Calculated properties

formula; space group; system; method; remark; result; expt.
BaTi2N3; Immm; -; DFT-LDA; -; N(E) within ~0.2 eV of E_F 0.380 states/eV per atom; -
NbW2S4Te2; Cm; -; optB88-vdW; -; N(E) within ~0.2 eV of E_F 0.407 states/eV per atom; -
HfCo2Ga; Fm-3m; -3% uniaxial strain along [111], other dimensions held; r²SCAN; -; "N(E) within ~0.2 eV of E_F 0.315 states/eV per atom; mean Fermi speed 4.462 10⁵ m/s; spin polarization near E_F 83.39 %; largest local magnetic moment (spin contribution) 0.736 μ_B; strain energy E_s 13.25 meV atom⁻¹; uniaxial tensile stress (negative in compression) -11.15 GPa"; -
MgCuZn; I4mm; -; r²SCAN; -; "N(E) within ~0.2 eV of E_F 0.233 states/eV per atom; mean Fermi speed 11.88 10⁵ m/s; direction-averaged Drude plasma frequency 8.066 eV; intraband plasma energy for polarisation parallel to the basal plane 8.192 eV; c-axis Drude plasma frequency 7.810 eV; product of resistivity and electron mean free path, averaged over directions 9.831 10⁻¹⁶ Ω m²"; -
NbWAl; I4mm; -; r²SCAN; -; "N(E) within ~0.2 eV of E_F 0.412 states/eV per atom; mean Fermi speed 4.197 10⁵ m/s; direction-averaged Drude plasma frequency 3.625 eV; intraband plasma energy for polarisation parallel to the basal plane 3.417 eV; c-axis Drude plasma frequency 4.008 eV; product of resistivity and electron mean free path, averaged over directions 19.09 10⁻¹⁶ Ω m²"; -
ordered Hf1.5Zr0.5N; Amm2; -; r2SCAN+D3(BJ); -; N(E) within ~0.2 eV of E_F 0.386 states/eV per atom; -
NiBiIn4; P4/mmm; -; WC+SOC; -; N(E) within ~0.2 eV of E_F 0.432 states/eV per atom; -
α-diplatinum silicide; -; ε_[001] = -2%, uniaxial; r2SCAN+SOC; -; "N(E) within ~0.2 eV of E_F 0.311 states/eV per atom; mean Fermi speed 7.948 10⁵ m/s; strain energy E_s 3.597 meV atom⁻¹; uniaxial tensile stress (negative in compression) -2.996 GPa"; -
V-phase Sc2AlSi2; -; -; HSE; doubtful; N(E) within ~0.2 eV of E_F 0.249 states/eV per atom; -
B2 MgY; -; -; DFT-LDA; -; "N(E) within ~0.2 eV of E_F 1.218 states/eV per atom; mean Fermi speed 2.937 10⁵ m/s; Hill-averaged shear modulus G_H 22.19 GPa; Hill-averaged Young's modulus 57.38 GPa; C11 57.22 GPa; C12 40.73 GPa"; shear modulus 26.8 GPa (Voigt average from measured stiffnesses), C11 53.3 GPa, C12 36.4 GPa
MoFe4; I4/m; -; PBEsol+SOC; -; "N(E) within ~0.2 eV of E_F 0.707 states/eV per atom; largest local magnetic moment (spin contribution) 2.219 μ_B; largest absolute orbital contribution to an atom's magnetic moment 0.057 μ_B"; -
ordered Ba1.5Sr0.5N2I; P1; -; GGA-PBEsol; -; N(E) within ~0.2 eV of E_F 0.459 states/eV per atom; -